First-principles data

compound; method; remark; bulk-like Al 2p3/2 binding energy at about 6 Å depth (vacuum-level reference, calibrated using one measured line) [eV]
hydroxylated α-Al2O3(0001), with 5.1 terminal OH and 5.1 bridging OH per nm²; PBEsol ΔSCF on r2SCAN+rVV10 geometries; its calibration, in a metal, may not carry over; 79.46